First-principles data

PET-OMat-S (machine-learned potential) run on MoGaO4 in I41md finished: polycrystalline shear modulus in the Voigt-Reuss-Hill approximation = 91.05 GPa, isotropic Young's modulus in the Voigt–Reuss–Hill (VRH) scheme = 236.8 GPa, C11 = 372.1 GPa, C12 = 51.54 GPa, C13 = 146.7 GPa, C33 = 357.8 GPa
MACE-MPA-0 (machine-learned potential) run on Mg3Y3Au2Ga in P-62m finished: polycrystalline shear modulus in the Voigt-Reuss-Hill approximation = 26.22 GPa, isotropic Young's modulus in the Voigt–Reuss–Hill (VRH) scheme = 69.39 GPa, C11 = 92.39 GPa, C12 = 41.83 GPa, C13 = 59.38 GPa, C33 = 83.09 GPa
PBEsol run on CsKCdPb in Ama2 finished: polycrystalline shear modulus in the Voigt-Reuss-Hill approximation = 5.50 GPa, isotropic Young's modulus in the Voigt–Reuss–Hill (VRH) scheme = 14.37 GPa, isotropic Poisson ratio (VRH) = 0.305
PBEsol run on YScO4 in Cm finished: polycrystalline shear modulus in the Voigt-Reuss-Hill approximation = 73.27 GPa, isotropic Young's modulus in the Voigt–Reuss–Hill (VRH) scheme = 192.3 GPa, isotropic Poisson ratio (VRH) = 0.312
SevenNet-0 (machine-learned potential) run on AlGa3S6 in Cm finished: polycrystalline shear modulus in the Voigt-Reuss-Hill approximation = 14.63 GPa, isotropic Young's modulus in the Voigt–Reuss–Hill (VRH) scheme = 37.08 GPa, maximum zone-centre phonon frequency ω_max of the modelled cell = 445.8 cm⁻¹, energy relative to the composition-weighted average of Ga2S3 and Al2S3 in their I41md forms = 1.233 meV/atom, isotropic Poisson ratio (VRH) = 0.267, speed of sound (longitudinal, polycrystalline) = 4.053 km s⁻¹
PET-MAD-S 1.6 (machine-learned potential) run on Mg6S4TeSe in P1 finished: polycrystalline shear modulus in the Voigt-Reuss-Hill approximation = 19.17 GPa, isotropic Young's modulus in the Voigt–Reuss–Hill (VRH) scheme = 51.16 GPa, maximum zone-centre phonon frequency ω_max of the modelled cell = 352.9 cm⁻¹, energy relative to the composition-weighted average of Mg3S2Se and Mg3S2Te in their Cm forms = 0.599 meV/atom, isotropic Poisson ratio (VRH) = 0.334, speed of sound (longitudinal, polycrystalline) = 5.371 km s⁻¹
SevenNet-l3i5 (machine-learned potential) run on AlSiS3 in P-31m finished: polycrystalline shear modulus in the Voigt-Reuss-Hill approximation = 38.82 GPa, isotropic Young's modulus in the Voigt–Reuss–Hill (VRH) scheme = 96.16 GPa, C11 = 151.1 GPa, C12 = 51.83 GPa, C13 = 24.67 GPa, C33 = 81.70 GPa
MACE-MPA-0 (machine-learned potential) run on RuCo2Rh3Al6 in Pmm2 finished: polycrystalline shear modulus in the Voigt-Reuss-Hill approximation = 115.7 GPa, isotropic Young's modulus in the Voigt–Reuss–Hill (VRH) scheme = 290.2 GPa, maximum zone-centre phonon frequency ω_max of the modelled cell = 376.9 cm⁻¹, isotropic Poisson ratio (VRH) = 0.255, speed of sound (longitudinal, polycrystalline) = 6.899 km s⁻¹, polycrystalline shear wave velocity = 3.959 km s⁻¹
PET-OMat-S (machine-learned potential) run on Y2NiGe2 in C2/m finished: polycrystalline shear modulus in the Voigt-Reuss-Hill approximation = 52.63 GPa, isotropic Young's modulus in the Voigt–Reuss–Hill (VRH) scheme = 132.2 GPa, maximum zone-centre phonon frequency ω_max of the modelled cell = 247.6 cm⁻¹, isotropic Poisson ratio (VRH) = 0.256, speed of sound (longitudinal, polycrystalline) = 5.021 km s⁻¹, polycrystalline shear wave velocity = 2.877 km s⁻¹
r²SCAN run on LaLu5N6 in C2/m finished: polycrystalline shear modulus in the Voigt-Reuss-Hill approximation = 127.4 GPa, isotropic Young's modulus in the Voigt–Reuss–Hill (VRH) scheme = 306.5 GPa, isotropic Poisson ratio (VRH) = 0.203, speed of sound (longitudinal, polycrystalline) = 5.651 km s⁻¹, polycrystalline shear wave velocity = 3.449 km s⁻¹, Debye temperature from elastic wave velocities = 468.5 K
PET-OMAD-S (machine-learned potential) run on Ta3W3Al2 in R32 finished: polycrystalline shear modulus in the Voigt-Reuss-Hill approximation = 92.13 GPa, isotropic Young's modulus in the Voigt–Reuss–Hill (VRH) scheme = 240.4 GPa, C11 = 322.5 GPa, C12 = 140.0 GPa, C13 = 154.4 GPa, C33 = 305.1 GPa
MACE-MPA-0 (machine-learned potential) run on CrIr3Ru2 in Amm2 finished: polycrystalline shear modulus in the Voigt-Reuss-Hill approximation = 200.0 GPa, isotropic Young's modulus in the Voigt–Reuss–Hill (VRH) scheme = 506.5 GPa, maximum zone-centre phonon frequency ω_max of the modelled cell = 269.2 cm⁻¹, energy relative to the composition-weighted average of CrRu5 and CrIr5 in their Amm2 forms = -69.21 meV/atom, isotropic Poisson ratio (VRH) = 0.266, speed of sound (longitudinal, polycrystalline) = 6.151 km s⁻¹
PET-MAD-S 1.6 (machine-learned potential) run on LaPdAuIn in R3m finished: polycrystalline shear modulus in the Voigt-Reuss-Hill approximation = 26.00 GPa, isotropic Young's modulus in the Voigt–Reuss–Hill (VRH) scheme = 69.94 GPa, C11 = 120.0 GPa, C12 = 65.87 GPa, C13 = 56.88 GPa, C33 = 88.84 GPa
Stillinger-Weber (force field) run on Zn3Se2Te in I-4m2 finished: polycrystalline shear modulus in the Voigt-Reuss-Hill approximation = 31.08 GPa, isotropic Young's modulus in the Voigt–Reuss–Hill (VRH) scheme = 81.80 GPa, C11 = 132.2 GPa, C12 = 45.40 GPa, C13 = 54.66 GPa, C33 = 97.09 GPa
r²SCAN run on Cs2Ti2TeSe3 in P1 finished: polycrystalline shear modulus in the Voigt-Reuss-Hill approximation = 6.17 GPa, isotropic Young's modulus in the Voigt–Reuss–Hill (VRH) scheme = 16.12 GPa, maximum local spin moment = 0.882 Bohr magnetons, energy relative to the composition-weighted average of CsTiTe2 and CsTiSe2 in their C2/c forms = 2.993 meV/atom, isotropic Poisson ratio (VRH) = 0.307, speed of sound (longitudinal, polycrystalline) = 2.360 km s⁻¹
PET-MAD-S 1.6+D3(BJ) (machine-learned potential) run on PoBiBr in P3m1 finished: polycrystalline shear modulus in the Voigt-Reuss-Hill approximation = 12.03 GPa, isotropic Young's modulus in the Voigt–Reuss–Hill (VRH) scheme = 30.95 GPa, C11 = 47.85 GPa, C12 = 15.37 GPa, C13 = 16.73 GPa, C33 = 29.06 GPa